1. Ge1 Pd1 Ti1 (space group P6̄2m): HSE06 D(E) averaged from about 0.4 eV below to about 0.4 eV above EF 0.343 states/eV per atom
2. C1 Fe1 Y1 (space group P4₂/mmc), La substitutional on Y (LaY), site fraction 1/8: HISS D(E) averaged from about 0.4 eV below to about 0.4 eV above EF 0.219 states/eV per atom, spin polarisation of the electronic states near the Fermi level 16.33 %, total spin magnetic moment of the cell 23 μB, maximum local spin moment 2.750 μB
3. Ca4 Pt3 (space group R3̄m), neutral Pt interstitial (Ptᵢ), calculated in a cell of 28 atoms: HSEsol D(E) averaged from about 0.4 eV below to about 0.4 eV above EF 0.264 states/eV per atom
4. MgAu3Cu (space group C2/c), Li substituting for Mg, 1 in 6: WC D(E) averaged from about 0.4 eV below to about 0.4 eV above EF 0.283 states/eV per atom
5. Ni6 P4 Sc1 (space group P6̄m2), neutral C interstitial (Cᵢ), calculated in a cell of 33 atoms: PBEsol D(E) averaged from about 0.4 eV below to about 0.4 eV above EF 0.454 states/eV per atom
6. Zr3Co8Zn (space group Cm): r2SCAN+rVV10 D(E) averaged from about 0.4 eV below to about 0.4 eV above EF 0.876 states/eV per atom, spin polarisation of the electronic states near the Fermi level -39.71 %, maximum local spin moment 1.552 μB
7. HfZrIrGa3 (space group R3m): HSE06 D(E) averaged from about 0.4 eV below to about 0.4 eV above EF 0.423 states/eV per atom
8. ordered Ta₀.₇₅Nb₀.₂₅W (space group Pmmm): mTASK D(E) averaged from about 0.4 eV below to about 0.4 eV above EF 0.687 states/eV per atom